Crystal	Space group	System	Functional	Strain perpendicular to the (0001) plane [%]
TlNO2	#152	(0001) plane strained biaxially by -1.2%	HSE06	1.193
Ni3Ti-type TiPt3	-	(0001) plane strained biaxially by -2%	r²SCAN	1.663
Hf2SnS4Se2	#156	(0001) plane strained biaxially by +1.5%	r2SCAN+D3(BJ)	-0.809
NbGeC2	P3m1	+2% biaxial strain in the (0001) plane	r²SCAN	-1.128